r²SCAN gives Sr$_3$Ir$_3$Ga$_8$ (Immm, No. 71) a Drude plasma energy ħΩ_p of 3.34 eV, a √⟨v_F²⟩ of 4.35 ×10⁵ m/s, a λ × ρ$_0$ of 20.8 ×10⁻¹⁶ Ω m², a smallest principal plasma frequency of 3.02 eV, a plasma frequency along the direction where it is highest of 3.65 eV and an electrical resistivity times electron mean free path (ρ·λ) for transport along the best axis of 17.0 ×10⁻¹⁶ Ω m². r²SCAN predicts that BaPdPtAs$_2$ (I4/mmm, No. 139) has a Drude plasma energy ħΩ_p of 3.87 eV, a √⟨v_F²⟩ of 5.66 ×10⁵ m/s, a λ × ρ$_0$ of 20.4 ×10⁻¹⁶ Ω m², a smallest principal plasma frequency of 1.91 eV, a plasma frequency along the direction where it is highest of 4.54 eV and an electrical resistivity times electron mean free path (ρ·λ) for transport along the best axis of 15.2 ×10⁻¹⁶ Ω m². r²SCAN gives LaAu$_4$GaAl$_8$ (I4/mmm, No. 139) a Drude plasma energy ħΩ_p of 4.59 eV, a √⟨v_F²⟩ of 7.40 ×10⁵ m/s, a λ × ρ$_0$ of 19.1 ×10⁻¹⁶ Ω m², a smallest principal plasma frequency of 3.07 eV, a plasma frequency along the direction where it is highest of 5.19 eV and an electrical resistivity times electron mean free path (ρ·λ) for transport along the best axis of 15.4 ×10⁻¹⁶ Ω m². r²SCAN+rVV10 predicts that CsTl2ZrBr8 (P2/m) has a Drude plasma energy ħΩ_p of 2.02 eV, a √⟨v_F²⟩ of 10.6 ×10⁵ m/s, a λ × ρ$_0$ of 128 ×10⁻¹⁶ Ω m², a smallest principal plasma frequency of 0.01 eV, a plasma frequency along the direction where it is highest of 3.49 eV and an electrical resistivity times electron mean free path (ρ·λ) for transport along the best axis of 42.7 ×10⁻¹⁶ Ω m². r²SCAN predicts that CsCl-type RuGa has a Drude plasma energy ħΩ_p of 7.65 eV, a √⟨v_F²⟩ of 5.87 ×10⁵ m/s and a λ × ρ$_0$ of 5.83 ×10⁻¹⁶ Ω m². r²SCAN predicts that YCo2Si4 (Pnma) has a Drude plasma energy ħΩ_p of 3.21 eV, a √⟨v_F²⟩ of 4.80 ×10⁵ m/s, a λ × ρ$_0$ of 23.7 ×10⁻¹⁶ Ω m², a smallest principal plasma frequency of 1.59 eV, a plasma frequency along the direction where it is highest of 4.90 eV and an electrical resistivity times electron mean free path (ρ·λ) for transport along the best axis of 10.6 ×10⁻¹⁶ Ω m². r²SCAN predicts that MgGa6Al (P4/mmm) has a Drude plasma energy ħΩ_p of 7.10 eV, a √⟨v_F²⟩ of 10.6 ×10⁵ m/s, a λ × ρ$_0$ of 10.7 ×10⁻¹⁶ Ω m², a smallest principal plasma frequency of 6.70 eV, a plasma frequency along the direction where it is highest of 7.29 eV and an electrical resistivity times electron mean free path (ρ·λ) for transport along the best axis of 10.2 ×10⁻¹⁶ Ω m². r²SCAN predicts that Mg$_2$Ag$_4$Ga$_5$ (Immm, No. 71) has a Drude plasma energy ħΩ_p of 5.75 eV, a √⟨v_F²⟩ of 8.64 ×10⁵ m/s, a λ × ρ$_0$ of 14.0 ×10⁻¹⁶ Ω m², a smallest principal plasma frequency of 5.20 eV, a plasma frequency along the direction where it is highest of 6.45 eV and an electrical resistivity times electron mean free path (ρ·λ) for transport along the best axis of 11.7 ×10⁻¹⁶ Ω m². r²SCAN gives Ag$_2$AuSn$_2$ (P$\bar{1}$, No. 2) a Drude plasma energy ħΩ_p of 6.29 eV, a √⟨v_F²⟩ of 10.4 ×10⁵ m/s, a λ × ρ$_0$ of 13.5 ×10⁻¹⁶ Ω m², a smallest principal plasma frequency of 5.36 eV, a plasma frequency along the direction where it is highest of 6.81 eV and an electrical resistivity times electron mean free path (ρ·λ) for transport along the best axis of 11.5 ×10⁻¹⁶ Ω m². r²SCAN predicts that Ti$_3$Mn$_2$Co (P4/mmm, No. 123) has a Drude plasma energy ħΩ_p of 4.21 eV, a √⟨v_F²⟩ of 3.92 ×10⁵ m/s, a λ × ρ$_0$ of 12.0 ×10⁻¹⁶ Ω m², a smallest principal plasma frequency of 3.35 eV, a plasma frequency along the direction where it is highest of 4.58 eV and an electrical resistivity times electron mean free path (ρ·λ) for transport along the best axis of 9.90 ×10⁻¹⁶ Ω m². r²SCAN gives Mg$_6$PdGa$_3$ (P2$_1$/m, No. 11) a Drude plasma energy ħΩ_p of 4.23 eV, a √⟨v_F²⟩ of 6.86 ×10⁵ m/s, a λ × ρ$_0$ of 20.3 ×10⁻¹⁶ Ω m², a smallest principal plasma frequency of 3.89 eV, a plasma frequency along the direction where it is highest of 4.50 eV and an electrical resistivity times electron mean free path (ρ·λ) for transport along the best axis of 17.4 ×10⁻¹⁶ Ω m². r²SCAN predicts that Y4Ru2CuZn (R-3m) has a Drude plasma energy ħΩ_p of 4.71 eV, a √⟨v_F²⟩ of 5.19 ×10⁵ m/s, a λ × ρ$_0$ of 12.2 ×10⁻¹⁶ Ω m², a smallest principal plasma frequency of 4.65 eV, a plasma frequency along the direction where it is highest of 4.74 eV and an electrical resistivity times electron mean free path (ρ·λ) for transport along the best axis of 12.0 ×10⁻¹⁶ Ω m². r²SCAN gives Au$_4$AlGe (C2/c, No. 15) a Drude plasma energy ħΩ_p of 5.65 eV, a √⟨v_F²⟩ of 8.29 ×10⁵ m/s, a λ × ρ$_0$ of 13.6 ×10⁻¹⁶ Ω m², a smallest principal plasma frequency of 5.43 eV, a plasma frequency along the direction where it is highest of 5.85 eV and an electrical resistivity times electron mean free path (ρ·λ) for transport along the best axis of 12.8 ×10⁻¹⁶ Ω m². r²SCAN gives CaIrPtGe$_2$ (I$\bar{4}$m2, No. 119) a Drude plasma energy ħΩ_p of 4.06 eV, a √⟨v_F²⟩ of 5.81 ×10⁵ m/s, a λ × ρ$_0$ of 18.1 ×10⁻¹⁶ Ω m², a smallest principal plasma frequency of 3.72 eV, a plasma frequency along the direction where it is highest of 4.66 eV and an electrical resistivity times electron mean free path (ρ·λ) for transport along the best axis of 15.5 ×10⁻¹⁶ Ω m². r²SCAN predicts that Zr$_2$Co$_2$Pd (P4/mbm, No. 127) has a Drude plasma energy ħΩ_p of 2.62 eV, a √⟨v_F²⟩ of 2.63 ×10⁵ m/s, a λ × ρ$_0$ of 20.4 ×10⁻¹⁶ Ω m², a smallest principal plasma frequency of 2.62 eV, a plasma frequency along the direction where it is highest of 2.63 eV and an electrical resistivity times electron mean free path (ρ·λ) for transport along the best axis of 19.4 ×10⁻¹⁶ Ω m². r²SCAN predicts that Sr$_3$Zn$_2$Ga$_4$ (P$\bar{6}$m2, No. 187) has a Drude plasma energy ħΩ_p of 3.59 eV, a √⟨v_F²⟩ of 4.89 ×10⁵ m/s, a λ × ρ$_0$ of 23.2 ×10⁻¹⁶ Ω m², a smallest principal plasma frequency of 0.78 eV, a plasma frequency along the direction where it is highest of 4.36 eV and an electrical resistivity times electron mean free path (ρ·λ) for transport along the best axis of 16.1 ×10⁻¹⁶ Ω m². r²SCAN gives VFe$_4$Pt$_5$ (P4/mmm, No. 123) a Drude plasma energy ħΩ_p of 4.90 eV, a √⟨v_F²⟩ of 4.53 ×10⁵ m/s, a λ × ρ$_0$ of 9.99 ×10⁻¹⁶ Ω m², a smallest principal plasma frequency of 2.43 eV, a plasma frequency along the direction where it is highest of 5.75 eV and an electrical resistivity times electron mean free path (ρ·λ) for transport along the best axis of 7.20 ×10⁻¹⁶ Ω m². r²SCAN gives YCo$_6$Sn$_6$ (P6/mmm, No. 191) a Drude plasma energy ħΩ_p of 2.34 eV, a √⟨v_F²⟩ of 2.38 ×10⁵ m/s, a λ × ρ$_0$ of 23.4 ×10⁻¹⁶ Ω m², a smallest principal plasma frequency of 2.32 eV, a plasma frequency along the direction where it is highest of 2.39 eV and an electrical resistivity times electron mean free path (ρ·λ) for transport along the best axis of 22.4 ×10⁻¹⁶ Ω m². r²SCAN gives Ba$_8$RhAu$_2$Sb (P2/m, No. 10) a Drude plasma energy ħΩ_p of 1.30 eV, a √⟨v_F²⟩ of 2.40 ×10⁵ m/s, a λ × ρ$_0$ of 74.7 ×10⁻¹⁶ Ω m², a smallest principal plasma frequency of 1.04 eV, a plasma frequency along the direction where it is highest of 1.51 eV and an electrical resistivity times electron mean free path (ρ·λ) for transport along the best axis of 55.1 ×10⁻¹⁶ Ω m². r²SCAN gives ZrTi$_2$NiPd$_3$As$_4$ (Pm, No. 6) a Drude plasma energy ħΩ_p of 0.87 eV, a √⟨v_F²⟩ of 1.84 ×10⁵ m/s, a λ × ρ$_0$ of 133 ×10⁻¹⁶ Ω m², a smallest principal plasma frequency of 0.61 eV, a plasma frequency along the direction where it is highest of 1.00 eV and an electrical resistivity times electron mean free path (ρ·λ) for transport along the best axis of 99.8 ×10⁻¹⁶ Ω m². r²SCAN gives CaYMg2 (P4/mmm) a Drude plasma energy ħΩ_p of 3.49 eV, a √⟨v_F²⟩ of 4.72 ×10⁵ m/s, a λ × ρ$_0$ of 20.1 ×10⁻¹⁶ Ω m², a smallest principal plasma frequency of 2.90 eV, a plasma frequency along the direction where it is highest of 4.44 eV and an electrical resistivity times electron mean free path (ρ·λ) for transport along the best axis of 13.0 ×10⁻¹⁶ Ω m². r²SCAN predicts that Dy1 In1 Pt2 (P6$_3$/mmc, No. 194) has a Drude plasma energy ħΩ_p of 4.87 eV, a √⟨v_F²⟩ of 5.86 ×10⁵ m/s, a λ × ρ$_0$ of 13.6 ×10⁻¹⁶ Ω m², a smallest principal plasma frequency of 4.45 eV, a plasma frequency along the direction where it is highest of 5.06 eV and an electrical resistivity times electron mean free path (ρ·λ) for transport along the best axis of 12.6 ×10⁻¹⁶ Ω m². r²SCAN gives hcp Tb (P63/mmc) a Drude plasma energy ħΩ_p of 3.39 eV, a √⟨v_F²⟩ of 3.48 ×10⁵ m/s, a λ × ρ$_0$ of 15.9 ×10⁻¹⁶ Ω m², a smallest principal plasma frequency of 3.34 eV, a plasma frequency along the direction where it is highest of 3.50 eV and an electrical resistivity times electron mean free path (ρ·λ) for transport along the best axis of 13.5 ×10⁻¹⁶ Ω m². r²SCAN gives YMg$_2$Au$_2$Ga$_2$ (R$\bar{3}$m, No. 166) a Drude plasma energy ħΩ_p of 5.13 eV, a √⟨v_F²⟩ of 6.17 ×10⁵ m/s, a λ × ρ$_0$ of 12.2 ×10⁻¹⁶ Ω m², a smallest principal plasma frequency of 4.90 eV, a plasma frequency along the direction where it is highest of 5.24 eV and an electrical resistivity times electron mean free path (ρ·λ) for transport along the best axis of 12.1 ×10⁻¹⁶ Ω m².